Computed values

Calculations on Zn2InGa6 in P4/mmm with r²SCAN yield a principal component of the electric field gradient at the zinc site of -3.69 ×10²¹ V/m², an asymmetry parameter η of the Zn EFG tensor of 0.00, a magnitude of the Zn quadrupole coupling constant of 10.9 MHz, a maximum zinc nuclear quadrupole resonance (NQR) frequency of 3.27 MHz, a principal component of the electric field gradient at the indium site of 6.34 ×10²¹ V/m² and an asymmetry parameter η of the In EFG tensor of 0.00.
Calculations on Cu1 S1 Sb1 in Pmn21, #31 with r²SCAN yield a volume-normalized absorption cross section of a small nanosphere in water (400–700 nm) of 18 μm²/μm³ and a volume-normalized absorption cross section of a small nanosphere in water (700–1350 nm) of 5.5 μm²/μm³.
With r²SCAN, we obtain for Ag1 K1 S4 Y2 in Cmcm, #63 a mean K Bader volume of 20.2 Å3, a mean Ag Bader volume of 19.4 Å3, a mean Y Bader volume of 14.8 Å3 and a mean S Bader volume of 30.7 Å3.
With HSE, we obtain for HZO in P-1, #2 a computed smallest direct gap of 5.44 eV, a computed energy gap including spin-orbit interaction of 5.38 eV and a computed spin-orbit-corrected direct band-gap energy of 5.44 eV.
Calculations on Cl5 Cs2 Tl1 in Pnma, #62 with HSE yield a computed energy gap of 2.99 eV.
Calculations on LiMg4PdAu2 in R-3m with r²SCAN yield a position of the reflectivity dip of 520 nm and a reflectivity at the dip of 51 %.
With r²SCAN, we obtain for Sr2NiAu in Amm2 an optical reflectivity R at 450 nm of 52 %, an optical reflectivity R at 550 nm of 50 %, an optical reflectivity R at 633 nm of 51 % and an optical reflectivity R at 650 nm of 50 %.
With HSE, we obtain for Ni2 Si1 Ti1 in Cmcm, #63 a computed energy gap of 0.00 eV.
With r²SCAN, we obtain for Nb4 O9 Sr2 Ta1 in P4/mmm, #123 a computed energy gap including spin-orbit interaction of 0.00 eV.
Calculations on Fe1 Pt1 Rh1 Ti1 in I-4m2, #119 with r²SCAN yield an unsigned on-site spin magnetic moment (Ti, w/ SOC) of 0.35 μ_B, an unsigned on-site spin magnetic moment (Fe, w/ SOC) of 3.13 μ_B, an unsigned on-site spin magnetic moment (Rh, w/ SOC) of 0.34 μ_B, an unsigned on-site spin magnetic moment (Pt, w/ SOC) of 0.16 μ_B and a total ms (with SOC) of 3.05 μB per formula unit.
Calculations on Ir1 O6 Pa1 Rb1 in Imma, #74 with r²SCAN yield a ⟨q_Bader⟩(Rb) of 0.92 e, a ⟨q_Bader⟩(Pa) of 2.99 e, a ⟨q_Bader⟩(Ir) of 2.40 e and a ⟨q_Bader⟩(O) of -1.05 e.
With r2SCAN+rVV10, we obtain for Ba4 Np1 S6 in R-3c, #167 a density of states effective mass for electrons of 4.2 m₀, an effective density of states in the conduction band at 300 K of 2.1e+20 cm⁻³, a gap to the next-higher conduction band in the same spin channel of 0.01 eV, an opposite-spin CB edge relative to the overall CB minimum of 0.65 eV, a hole effective mass of 2.5 m₀ and a density-of-states mass md* for holes of 1.5 m₀.